{"compound": "wurtzite GaN", "space_group": "P63mc", "system": "Cd on Ga's site next to S on N's site, charge +1, spin 1/2, about C1 symmetry, nucleus: Ga with 4 N at 1.93 to 1.95 Å, 1.95 Å from the atom with the most spin, the lower in isotropic coupling's size of 2 such", "method": "DD-PBE0 on HSE06 geometries", "remark": "the isotropic part lacks core polarization", "gallium-69 contact hyperfine constant [MHz]": -71.2, "axial hyperfine coupling constant b of ⁶⁹Ga (with A∥ = a + 2b) [MHz]": 1.73}
{"compound": "zincblende gallium arsenide", "space_group": "F-43m, #216", "system": "vacancy–Zn complex (V_As–Zn_Ga), charge +1, spin 1/2, about Cs symmetry, nucleus: Ga with 4 As at 2.45 to 2.47 Å, 4.04 Å from the atom with the most spin", "method": "PBEsol on HSE06 geometries", "remark": "this charge is never the stable one; the isotropic part lacks core polarization", "gallium-69 contact hyperfine constant [MHz]": 53.4, "axial hyperfine coupling constant b of ⁶⁹Ga (with A∥ = a + 2b) [MHz]": 3.86}
{"compound": "β-Ga2O3", "space_group": "C2/m", "system": "Cl on O's site next to Mg on Ga's site, charge +1, spin 1/2, on the O site with 3 Ga at a mean 1.91 Å and the Ga site with 6 O at a mean 2.00 Å, about C1 symmetry, nucleus: Ga with 4 O at 1.81 to 1.92 Å, 1.92 Å from the atom with the most spin", "method": "DD-PBE0 on HSE06 geometries", "remark": "the isotropic part lacks core polarization", "gallium-69 contact hyperfine constant [MHz]": -78.2, "axial hyperfine coupling constant b of ⁶⁹Ga (with A∥ = a + 2b) [MHz]": 2.27}